{"compound": "intermetallic Au₂AgIn₂Sn", "space_group": "No. 115", "system": "biaxially strained by -2.25% in the (001) plane", "method": "r2SCAN+SOC", "volume [Å³ per atom]": 22.8}
{"compound": "ordered Y₂As₀.₅Sb₀.₅Bi", "space_group": "No. 65", "method": "rev-vdW-DF2", "remark": "doubtful: it includes the strain energy of another functional's geometry", "formation energy [eV per atom]": -1.13}
{"compound": "intermetallic TiZrMoIr", "space_group": "No. 216", "method": "GGA-PBEsol", "elastic Debye temperature [K]": 369.5}
{"compound": "ordered Zn₀.₇₅Cd₀.₂₅Te", "space_group": "No. 38", "method": "WC", "volume [Å³ per atom]": 30.9}